Calculated properties

r2SCAN+U run on FO₅V₃ (Pmn2₁, orthorhombic) finished: c-axis electron effective mass = 1.7 m₀, me*[100] = 4.3 m₀, electron effective mass along the b axis = 37 m₀